DFT results

monoclinic HfO2 (P21/c), Sr on Hf's site next to interstitial Li, charge 0, spin 1/2, about C1 symmetry, nucleus: Hf with 7 O at 2.02 to 2.21 Å, 2.2 Å from the atom with the most spin by r²SCAN on HSE06 geometries (remark: this charge is never the stable one; the isotropic part lacks core polarization) -> ¹⁷⁷Hf Fermi contact hyperfine interaction -9.71 MHz, ¹⁷⁷Hf anisotropic hyperfine parameter b (A∥ = a + 2b) -0.36 MHz
ordered Hf0.5Zr0.5O2 (Pc), Al dopant on a Zr site adjacent to a Ti dopant on a Hf site (AlZr–TiHf), polar orthorhombic phase, Hf and Zr in alternate (001) planes, charge 0, spin 1/2, about C1 symmetry, nucleus: Hf with 7 O at 2.00 to 2.31 Å, 2.31 Å from the atom with the most spin by r²SCAN on HSE06 geometries (remark: a lower, rearranged state exists; the isotropic part lacks core polarization) -> ¹⁷⁷Hf Fermi contact hyperfine interaction -12.4 MHz, ¹⁷⁷Hf anisotropic hyperfine parameter b (A∥ = a + 2b) -0.17 MHz